Computed values

[r2SCAN+rVV10] β-phase ZrF4(-111), reaction Zr(acac)4* → Zr vacancy + Zr(acac)4(g) at a top Zr atom (originally bonded to 6 F), A = 1.80 nm² per surface cell (remark: not checked against measurements; a state may be metastable): desorption energy of the etch product = 2.67 eV
[RPBE//r2SCAN+rVV10] fluorinated hexagonal wurtzite (P6_3mc) ZnO(10-10) with 11.9 F/nm², reaction Zn(en)* + 2 F* → Zn vacancy + ZnF2(en)(g) (en = ethylenediamine) at a top Zn atom (originally bonded to 4 F and 1 O), A = 1.34 nm² per surface cell (remark: not checked against measurements; the surface is metastable, as it has a lower form): desorption energy of the etch product = 0.62 eV
[RPBE//r2SCAN+rVV10] (110) ZnF2 surface, reaction ZnI* + F* → Zn vacancy + ZnFI(g) at a top Zn atom (originally bonded to 5 F), A = 1.65 nm² per surface cell (remark: not checked against measurements): desorption energy of the etch product = 1.13 eV
[RPBE//r2SCAN+rVV10] α-AlF3(01-12), five-coordinated site, reaction AlBr* + 2 F* → Al vacancy + AlF2Br(g) at a top Al atom (originally bonded to 5 F), A = 1.92 nm² per surface cell (remark: not checked against measurements; a state may be metastable): desorption energy of the etch product = 2.19 eV
[rev-vdW-DF2//r2SCAN+rVV10] (10-14) FeCl2 surface, reaction FeH* + Cl* → Fe vacancy + FeHCl(g) at a top Fe atom (originally bonded to 5 Cl), A = 1.50 nm² per surface cell (remark: not checked against measurements; a structure isn't fully relaxed; includes a rearrangement of the surface; its electronic state is in doubt; the vacancy's form may be peculiar to r2SCAN+rVV10): desorption energy of the etch product = 1.81 eV
[RPBE//r2SCAN+rVV10] InF3(01-12), reaction In(hfac)3* → In vacancy + In(hfac)3(g) at a top In atom (originally bonded to 6 F), 1.17 nm² cell (remark: not checked against measurements; a state may be metastable; crowded by its periodic images): desorption energy of the etch product = -1.64 eV
[ωB97M-V//r2SCAN+rVV10] (10-14) NiCl2 surface, reaction Ni(OiPr)2* → Ni vacancy + Ni(OiPr)2(g) at a top Ni atom (originally bonded to 5 Cl), A = 1.44 nm² per surface cell (remark: not checked against measurements): desorption energy of the etch product = 3.92 eV
[rev-vdW-DF2//r2SCAN+rVV10] (100) LiF surface, reaction Li(CH3)* → Li vacancy + Li(CH3)(g) at a top Li atom (originally bonded to 5 F), A = 1.18 nm² per surface cell (remark: not checked against measurements): desorption energy of the etch product = 2.83 eV